1. WPtS₄ (space group C2/m): PBE+D3(BJ) energy of formation -0.40 eV per atom
2. VPt₃SSe₇ (space group P3m1): rev-vdW-DF2 energy of formation -0.46 eV per atom
3. LiHfZr₂ (space group Pmm2): SCAN (remark: doubtful: it includes the strain energy of another functional's geometry) energy of formation 0.26 eV per atom
4. Cs2Sn2Cl3I3 (space group P-4m2): DFT-r2SCAN (remark: doubtful: it includes the strain energy of another functional's geometry) energy of formation -1.37 eV per atom